Computed values

r²SCAN run on Ag2Cu2TeO6, (010)-oriented film, about 9 Å thick, orientation given in the ordered crystal's axes, with cobalt in place of the outermost copper finished: calculated bandgap = 0.9 eV
r²SCAN run on tetragonal Ca2Ir4ZnP3 (P-4m2, No. 115), neutral Ca interstitial, supercell size: 30 atoms finished: density of states within about 0.4 eV of the Fermi energy = 0.332 states/eV per atom
PBEsol run on tetragonal AuO (I4_1/a, No. 88) finished: calculated minimum direct energy gap = 0.732 eV
HSE06 run on ScCuGe (P31m), Sn substituting for Ge (next to 3 Cu and 6 Sc), 1 in 9 finished: energy of substitution = 0.9 eV
MACE-MPA-0 (machine-learned potential) run on hexagonal ZrNi2Si (P6_3/mmc, No. 194) finished: mean atomic volume = 14 Å³ per atom
r2SCAN+SOC run on orthorhombic Ir8Ag5Rh (Amm2, No. 38) finished: density of states within about 0.4 eV of the Fermi energy = 0.848 states/eV per atom
PBEsol run on orthorhombic Ni2PO5 (Fddd, No. 70) finished: density of states within about 0.4 eV of the Fermi energy = 0.272 states/eV per atom, largest local magnetic moment (spin contribution) = 1.220 μB
HSE06 run on KLaTi2O6 (Imm2), neutral K-on-La antisite, 40-atom cell finished: calculated largest spacing between adjacent energy levels near the Fermi level = 2.826 eV, calculated HOMO-LUMO gap = 0.000 eV, total spin magnetic moment of the cell = 2 μB, largest local magnetic moment (spin contribution) = 0.157 μB
r²SCAN run on Sb4Te3 (R-3m), V substituting for Sb (6-fold site), 1 in 16 finished: energy of substitution = -1.1 eV
vdW-DF3-opt1 run on tetragonal Cu8Ge(100) surface (I4/mmm, No. 139), d_slab = 15.3 Å finished: density of states within about 0.2 eV of the Fermi energy = 0.287 states/eV per atom
PET-OMat-S (machine-learned potential) run on hexagonal Ta2NbMoSe8 (P-6m2, No. 187), neutral missing Se atom (site 2 of 4), 36-atom cell, μi = μi(pure element) (remark: doubtful: it includes the strain energy of another functional's geometry) finished: defect formation energy = 3.0 eV
r2SCAN+SOC run on tetragonal CaZn2Si2 (I4/mmm, No. 139) finished: density of states within about 0.4 eV of the Fermi energy = 0.193 states/eV per atom
PBEsol run on monoclinic CsAuClF2(010) surface (C2/m, No. 12), d_slab = 9.8 Å finished: ionisation energy = 6.1 eV
r2SCAN+D3(BJ) run on rhombohedral chromium disulfide (R3m, No. 160), free-standing 2D crystal, 4 layers thick (remark: doubtful) finished: CBM depth below vacuum = 5.2 eV
WC run on orthorhombic RhPt5In2 (Pbam, No. 55), neutral missing Pt atom (site 3 of 3), 32-atom cell, μi = μi(pure element) (remark: doubtful: it includes the strain energy of another functional's geometry) finished: defect formation energy = 1.5 eV
PBEsol run on orthorhombic Nb4SiC2 (Cmcm, No. 63) finished: density of states within about 0.4 eV of the Fermi energy = 0.407 states/eV per atom
GAM run on rhombohedral RhTeS2 (R-3m, No. 166) finished: calculated bandgap = 0.0 eV
PET-OMAD-S (machine-learned potential) run on tetragonal Mg5Pt3 (I4/mcm, No. 140) finished: E_f = -0.7 eV per atom
r2SCAN+D4 run on orthorhombic Ag2S3(100) surface (Fdd2, No. 43), d_slab = 12.0 Å finished: E_surf = 0.6 J m⁻²
mBEEF run on monoclinic ordered InSn0.5Ge0.5Te2 (P2/m, No. 10), Bi substitutional on Te (next to 2 Ge, 3 In and 1 Sn), 12.5% Bi-doped finished: density of states within about 0.4 eV of the Fermi energy = 0.414 states/eV per atom
PET-OMat-S (machine-learned potential) run on rhombohedral Co3NiAl3 (R3m, No. 160) finished: G_VRH = 65.32 GPa, VRH Young's modulus = 169.3 GPa, c11 = 217.5 GPa, c12 = 108.7 GPa, c13 = 73.92 GPa, c33 = 303.2 GPa
r²SCAN run on triclinic Hf4Zr3C2N5 (P1, No. 1), neutral missing Zr atom (site 1 of 3), 42-atom cell, μi = μi(pure element) (remark: doubtful) finished: defect formation energy = 2.6 eV
r²SCAN run on orthorhombic Cs2LiSb (Cmcm, No. 63) finished: a-axis lattice constant = 11.74 angstrom, lattice parameter b = 8.850 angstrom, lattice constant c = 6.783 angstrom, theoretical density = 3.719 g/cm^3, ⟨dNN⟩ = 3.295 angstrom, avg. distance from Cs to its 15 NNs = 4.271 angstrom
r²SCAN run on tetragonal MnNiN2(110) surface (I-42d, No. 122), d_slab = 9.0 Å finished: ⟨dNN⟩ = 1.771 angstrom, slab thickness d between the centres of the outermost atoms = 7.818 angstrom, shortest nearest-neighbor distance = 1.635 angstrom